[SOGGA] Cl3 Co1 K1, (10-10)-oriented film, approximately 12 Å thick, indexed in the ordered unit cell, with Na on the outermost K sites: calculated band gap = 0.00 eV
[DSH] Cs1 I4 Tl1 (space group P2_1/c, monoclinic), Cl on the I site (3-fold site), 1 out of 16: calculated gap between filled and empty levels = 3.081 eV
[HSE06] In1 Mn1 Sc1 Se3(110) surface (space group Cmcm, orthorhombic), film 11.1 angstroms in thickness (remark: not the ground state; doubtful: it includes the strain energy of another functional's geometry): surface energy = 0.38 J/m2
[HSE06] Sr4SeTe3 (space group Cmmm): formation energy = -2.01 eV/atom
[MS2] Ge3 Hf2 Si1 Ta4 (space group Amm2, orthorhombic) (remark: doubtful: it includes the strain energy of another functional's geometry): energy of mixing from HfTa2Si2 and HfTa2Ge2 in the P4/mbm structure = -0.171 meV/atom
[HSE06] Cd5 Hg1 Se4 Te2 (space group Cm, monoclinic), neutral native Te interstitial, calculated in a cell of 36 atoms: calculated widest gap near the Fermi level = 0.886 eV, calculated gap between filled and empty levels = 0.886 eV
[PET-MAD-S 1.6 (machine-learned potential)] Pd3 Pt1 Se8 (space group C2/m, monoclinic) (remark: doubtful: it includes the strain energy of another functional's geometry): formation energy = -0.34 eV/atom
[HLE17] Ag1 In1 La1 Mg1 (space group F-43m, cubic), Cd on the In site, 1 out of 8: density of states within about 0.4 eV of the Fermi level = 1.055 states/eV per atom
[mBEEF] B6 Hf1 V2(10-10) surface (space group P6/mmm, hexagonal), film 4.6 angstroms in thickness (remark: doubtful: it includes the strain energy of another functional's geometry): surface energy = 3.69 J/m2
[rVV10] Bi2Sb4Se3Te6 (space group P3m1), Ti substituting for Bi (next to 6 Te), 1 in 6 (remark: doubtful: the moment doesn't fit the electron count, so bands are partly filled on this k-mesh): calculated gap between filled and empty levels = 0.000 eV
[optB88-vdW] Ge2 Sc3 (space group R-3, rhombohedral): density of states within about 0.4 eV of the Fermi level = 0.763 states/eV per atom
[r2SCAN] Fe6 Ge6 Zr1(10-11) surface (space group P6/mmm, hexagonal), film 11.3 angstroms in thickness (remark: not the ground state): magnetic moment = 1.17 μB/atom
[optB86b-vdW] Ni6 Sb1 (space group P4/mmm, tetragonal), Cu on the Ni site (site 2 of 3), 1 out of 24 (remark: doubtful: it includes the strain energy of another functional's geometry): substitution energy = -0.03 eV
[HSE06+D3] ZrSnS3Se (space group Pmn21), sheet, 1 layer: calculated smallest direct gap = 1.713 eV
[PBEsol+D3(BJ)] Ag2 Na1 S6 Tl3 (space group C2/m, monoclinic): density of states within about 0.4 eV of the Fermi level = 0.314 states/eV per atom
[HISS] Fe1 Ga3 (space group P4_2/mnm, tetragonal): calculated widest gap near the Fermi level = 1.046 eV, calculated gap between filled and empty levels = 1.046 eV
[r2SCAN+D3(BJ)] In2GaPAs2 (space group P3m1), neutral Ga-on-In antisite (site 1 of 4), 48-atom cell, from the pure elements: formation energy = -0.19 eV
[AM05] Pb7 S2 Se2 Te3(100) surface (space group P-1, triclinic), film 8.9 angstroms in thickness: electron affinity = 3.92 eV
[HSE06] Mn5 Nb6 Ru1 (space group Immm, orthorhombic), neutral Mn vacancy (site 1 of 3), 24 atoms per supercell, pure elements as reference (remark: doubtful: it includes the strain energy of another functional's geometry): formation energy = 0.73 eV
[HSE06] Ba2 O6 Se1 Sr1(110) surface (space group Fm-3m, cubic), film 5.9 angstroms in thickness: calculated band gap = 2.79 eV
[HSE06] As5 Ga4 In4 P3 (space group Pm, monoclinic): calculated widest gap near the Fermi level = 1.027 eV, calculated gap between filled and empty levels = 1.027 eV
[r2SCAN] YFeAl4 (space group Pmma), (001) surface, 6.7 Å film: surface energy = 1.48 J/m2
[PBEsol] ordered Cd0.5Zn0.5S(110) surface (space group Pmn2_1, orthorhombic), film 6.8 angstroms in thickness: calculated smallest direct gap = 1.902 eV
[r2SCAN+D3(BJ)-ATM] Al1 Lu1 O3 (space group Imma, orthorhombic), Cd on the Al site, 1 out of 8: substitution energy = 8.90 eV
[PET-OMat-S (machine-learned potential)] In3 Mn1 S8 Zn2 (space group R-3m, rhombohedral): formation energy = -0.60 eV/atom
[r2SCAN] Al2 Ir1 Rh1 (space group Fm-3m, cubic): formation energy = -1.11 eV/atom
[rMS-RPBEl] In2 Te3 (space group P1, triclinic), Zn on the In site (4-fold site), 1 out of 14 (remark: doubtful: the cells may differ in a second way, such as a distortion that only some of them made, so their differences needn't come from the stated change): calculated widest gap near the Fermi level = 0.443 eV, calculated gap between filled and empty levels = 0.000 eV [experimental value: undoped In2 Te3 (F-43m): band gap 1.0 eV (298 K)]
[HSE06] Al1 Pt1 Sc1(001) surface (space group Pnma, orthorhombic), film 7.5 angstroms in thickness (remark: doubtful: it includes the strain energy of another functional's geometry): surface energy = 1.73 J/m2
[r2SCAN+D3(BJ)-ATM] Ag1 Cu9 (space group P4/mmm, tetragonal) (remark: doubtful: it includes the strain energy of another functional's geometry): formation energy = 0.05 eV/atom
[r2SCAN+D3(BJ)] Re1 S4 W1 (space group Cm, monoclinic): density of states within about 0.2 eV of the Fermi level = 0.454 states/eV per atom
[PBEsol] Mg2Cd3S4Se (space group R3m): calculated band gap = 1.11 eV
[r2SCAN] Ca1 Co1 H6 Li1, (110)-oriented film, ≈9 Å thick, H → Cl substitution at the outermost H sites (remark: doubtful): work function = 3.86 eV